Simulation summary

* reaction Ru(dmbd)(CO)3* → Ru(CO)3* + dmbd* on Ru(0001), dmbd: 2,3-dimethylbutadiene: r²SCAN+rVV10//rev-vdW-DF2 (remark: the same calculation in rev-vdW-DF2 missed its lab check; the path may rise further; only an estimate, as no saddle converged) TS energy vs. gas-phase reactant -3.06 eV